Simulation summary

Within PBEsol, CaAgBi [P63/mmc] is found to have a formation energy of -0.54 eV per atom.
Within r2SCAN, monoclinic Al$_5$As$_2$P$_2$Sb [C2, #5] is found to have a volume of 23.0 Å³ per atom.
Within WC, tetragonal BaPtSr [P4/nmm, #129] is found to have a density of states within about 0.2 eV of the Fermi level of 0.622 states/eV per atom.
tetragonal Al$_4$Pt$_5$Rh [P4/mmm, #123] was studied in r2SCAN, where its formation energy equals -0.82 eV per atom.